{"formula": "a single Cr adatom on Os(0001)", "xc": "r2SCAN+rVV10", "remark": "this method missed its lab check on barriers; functionals disagree on its spin", "hopping diffusion barrier in the easiest direction [eV]": 0.198}
{"formula": "monoclinic hafnium(IV) oxide", "case": "pair made of Ba replacing Hf and Zr replacing Hf, charge -1, spin 1/2, about C1 symmetry, nucleus: Hf with 7 O at 2.00 to 2.74 Å, 2.74 Å from the atom with the most spin", "xc": "DD-PBE0 on HSE06 geometries", "remark": "this charge is never the stable one", "net spin on the atom (in its Voronoi cell) [electrons]": -0.010}